crystal	case	functional	remark	step energy per unit length normalized to that of the step along [1-10]
moly disilicide (MoSi2)	[001] step on the (110) surface, C11b type, unreconstructed surface, single-layer step	r2SCAN+rVV10 on rescaled PBEsol geometries	this method missed its lab check; not converged with the slab's thickness or the k-mesh	2.47